* near-interface O vacancy in SiO2/Si(110), 2.4 Å into the amorphous SiO2 from interface 1, at a site bonded to 2 Si: r²SCAN (remark: one site in one model; shallow levels aren't counted) charge state stable for all Fermi levels in the Si band gap 0.00 e